At the r2SCAN+D3(BJ) level, PtClBr₃ (Cc) shows a calculated E_g of 1.20 eV.
At the DFT (PBEsol) level, BaSrAuAs (F4̄3m) shows a ΔE_f of -0.94 eV per atom.
At the HSE06 hybrid DFT level, MgSbS₂Cl (C2/m) shows a ΔE_f of -1.06 eV per atom.
At the r2SCAN meta-GGA level, ordered PtS₁.₇₅Te₀.₂₅ (R3m) (remark: doubtful) shows a hole effective mass m_h* harmonically averaged over directions of 1.231 m0.
According to DFT (PBEsol), Na₄ZnSb₂ (R3̄m) has an average electron effective mass of 0.16 m0.
At the revTPSS level, delafossite RhPdO₂ (uniaxially strained by -2% along [112̄0]) shows a mean density of states in a window of roughly ±0.2 eV centred on E_F of 0.150 states/eV per atom.
At the EAM (force field) level, B2 NiAl (Pm-3m) (-1% uniaxial strain along [110]) shows a lowest optical phonon frequency at Γ (imaginary shown as negative) of 320.1 cm⁻¹.
At the PET-OMAD-S+D3(BJ) (machine-learned potential) level, GaBP₂ (R3m) (+1% biaxial strain parallel to (0001)) shows a lattice thermal conductivity at 300 K, averaged over x, y and z of 51.90 W m-1 K-1, a phonon thermal conductivity perpendicular to the c-axis at 300 K of 53.13 W m-1 K-1, a phonon thermal conductivity along the c-axis at 300 K of 49.46 W m-1 K-1 and a directionally averaged lattice thermal conductivity at 300 K without isotope scattering of 55.64 W m-1 K-1.